Q: What does r²SCAN+rVV10 give for K2CuSbCl6 (P1)?
A: The distance to the next valence band is 0.11 eV.

Task: estimate the DFT-r2SCAN result for rhombohedral Pt3PdBa2 (R-3m, rhombohedral).
Answer: unscreened plasma energy of free electrons 2.50 eV, least unscreened plasma energy over polarisations 1.88 eV, lowest plasmon 11.29 eV, sunlight absorbed by an opaque piece 48 %, daylight through a 10 nm film 20 % and width of hyperbolic range 0.00 eV